First-principles data

| Crystal | Space group | Method | Formation energy [eV per atom] |
|---|---|---|---|
| TiSnSe4 | P-3m1, no. 164 | LDA | -0.71 |
| ordered K0.5Li0.5NbO3 | R3, no. 146 | SevenNet-0 (machine-learned potential) | -2.45 |